Calculated properties

HSE06 hybrid DFT predicts that the Pb_Se defect (site 2 of 3) in HfSe3 (hafnium selenide) (space group P2_1/m) (1 of 24 replaced) (remark: doubtful: it includes the strain energy of another functional's geometry) has a substitution energy of 0.60 eV.

PET-MAD-S 1.6 (machine-learned potential) predicts that P substituting for S (site 1 of 3) in Cu2GeS3 (space group Fdd2) (1 in 12) has a substitution energy of 1.09 eV.

r2SCAN+rVV10 gives the Ga_Co defect in CoPdGe4 (cobalt palladium germanide) (space group R-3m) (1 of 4 replaced) a substitution energy of 1.32 eV.

r2SCAN meta-GGA predicts that Al substituting for Fe in Ta4FeCu (space group P4/mcc) (1 in 4) has a substitution energy of -0.49 eV.

PET-MAD-S 1.6 (machine-learned potential) gives the Pt_Au defect in intermetallic Sr8RhAu2 (space group C2/m) (1 of 6 replaced) a substitution energy of -0.34 eV.

GGA-PBEsol gives Pb substituting for Y in orthorhombic LaYO3 (space group Pnma) (1 in 8) a substitution energy of 7.32 eV.

PET-OMAD-S (machine-learned potential) predicts that the B_C defect in Zr2AuC (zirconium gold carbide) (space group P6_3/mmc) (1 of 8 replaced) has a substitution energy of 1.09 eV.

HSE06 hybrid DFT predicts that Pb substituting for Na (site 1 of 2) in KNa2SbCl6 (space group R3) (1 in 8) (remark: doubtful: it includes the strain energy of another functional's geometry) has a substitution energy of 3.64 eV.

PET-OMat-S (machine-learned potential) gives the Ge_Al defect in LuAlO3 (lutetium aluminum oxide) (space group Imma) (1 of 8 replaced) a substitution energy of 4.97 eV.

PET-OMAD-S (machine-learned potential) gives Zr substituting for Hf (8-fold site) in Hf5In3 (space group P63/mcm) (1 in 20) a substitution energy of -0.23 eV.

GGA-PBEsol predicts that the Cu_Au defect in intermetallic TiAu2Al (space group Fm-3m) (1 of 16 replaced) has a substitution energy of 0.40 eV.

PET-OMat-S (machine-learned potential) gives Si substituting for Ga (site 4 of 9) in Ir2Ga9 (space group Pc) (1 in 36) a substitution energy of 0.22 eV.

r2SCAN meta-GGA predicts that the Sb_Te defect (7-fold site) in KNaPtTe2 (potassium sodium platinum telluride) (space group Cmc2_1) (1 of 12 replaced) has a substitution energy of 1.25 eV.

MACE-MPA-0 (machine-learned potential) predicts that the Ge_C defect in Ni3ZnC (nickel zinc carbide) (space group Pm-3m) (1 of 8 replaced) has a substitution energy of 1.51 eV.

HSE06+D3(BJ) gives the Sc_Zr defect (site 3 of 3) in Zr3SSe3Te2 (space group P3m1) (1 of 12 replaced) (remark: doubtful: it includes the strain energy of another functional's geometry) a substitution energy of -0.33 eV.

HSE06 hybrid DFT predicts that the Cr_Al defect in Cr3Si-type AlMo3 (1 of 8 replaced) (remark: doubtful: it includes the strain energy of another functional's geometry) has a substitution energy of 2.39 eV.

r2SCAN+SOC gives the Cd_Mg defect (next to 6 Mg, 4 Sr and 2 Zn) in intermetallic SrMg4Zn (space group Pmma) (1 of 16 replaced) (remark: doubtful: it includes the strain energy of another functional's geometry) a substitution energy of -0.32 eV.

HSE06 hybrid DFT gives the P_As defect in BaCuAs (barium copper arsenide) (space group I4_1md) (1 of 10 replaced) a substitution energy of 0.16 eV.

MS1 gives Ca substituting for K in KLaO2 (space group P63/mmc) (1 in 8) (remark: doubtful: it includes the strain energy of another functional's geometry) a substitution energy of 0.78 eV.

PET-OMat-S (machine-learned potential) gives the Ta_Ti defect in TiIrGe (titanium iridium germanide) (space group P6_3/mmc) (1 of 12 replaced) a substitution energy of 0.89 eV.

r2SCAN meta-GGA predicts that the Li_Mg defect in antifluorite Mg2Ge (space group Fm-3m) (1 of 32 replaced) has a substitution energy of 0.02 eV.

r2SCAN meta-GGA gives the Zn_Cu defect in Cu2BeSiTe4 (space group I-42m) (1 of 8 replaced) a substitution energy of 0.15 eV.

HSE06 hybrid DFT gives the W_Ti defect in ZrTi2H4 (zirconium titanium hydride) (space group Fd-3m) (1 of 16 replaced) (remark: doubtful: it includes the strain energy of another functional's geometry) a substitution energy of 1.25 eV.

r2SCAN+rVV10 predicts that the Ti_Ta defect (10-fold site) in Ta2Si (tantalum silicide) (space group Pnma) (1 of 16 replaced) has a substitution energy of -0.41 eV.